HSE06 gives RbIrTeO6 (P312) a calculated least direct gap of 1.81 eV.
HSE06 predicts that CsTlNbCl6 (C2/c) has a calculated least direct gap of 1.64 eV.
HSE06 gives Cd2Br3Cl (Pm) a calculated least direct gap of 4.12 eV, a calculated band gap with spin-orbit coupling of 3.96 eV and a calculated least direct gap with spin-orbit coupling of 3.97 eV.
HSE06 gives CsAcCoO4 (P2_1/m) a calculated least direct gap of 3.17 eV and a calculated band gap with spin-orbit coupling of 3.15 eV.
HSE06 gives BiGa2Te4 (I4/m) a calculated least direct gap of 1.04 eV.
HSE06 gives HgCd5O6 (C2/m) a calculated least direct gap of 0.33 eV, a calculated band gap with spin-orbit coupling of 0.24 eV and a calculated least direct gap with spin-orbit coupling of 0.30 eV.
HSE06 predicts that C12H15NOS (P-1) has a calculated least direct gap of 3.32 eV and a calculated band gap with spin-orbit coupling of 3.27 eV.
HSE06 predicts that C26H22N4O6 (P-1) has a calculated least direct gap of 2.67 eV and a calculated band gap with spin-orbit coupling of 2.67 eV.